bare α-Al2O3(0001), Si atom (in C2H7OSi; bonded to O and 2 C, and to O of the surface) of reacted SiMe3(OH) (split into C2H7OSi (on Al and O) and CH3 (on Al)), coverage 0.73 per nm² by PBEsol ΔSCF on r2SCAN+rVV10 geometries (remark: its lab check passed, but had no case like this; other products may be lower) -> Si 2p3/2 XPS binding energy referred to the vacuum level of the surface before adsorption and calibrated to a single measured peak 107.26 eV
clean Ge(100)-p(2×2) with buckled dimers, Si atom (in H2ISi; bonded to 2 H and I, and to Ge of the surface) of reacted SiH2I2 (split into H2ISi (on Ge) and I (on Ge)), at a coverage of 0.78/nm² by r2SCAN ΔSCF on r2SCAN+rVV10 geometries (remark: its lab check passed, but had no case like this; other products may be lower; less sure, as electrons probably drifted into a level that the hole pulls down) -> Si 2p3/2 XPS binding energy referred to the vacuum level of the surface before adsorption and calibrated to a single measured peak 105.61 eV